First-principles data

## Bi7AsS12 (Pm)
rVV10 results
remark: doubtful: the cell and its end members may not have kept one structure
excess enthalpy over a mechanical mixture of Pnma As2S3 and Pnma Bi2S3: 9.700 meV per atom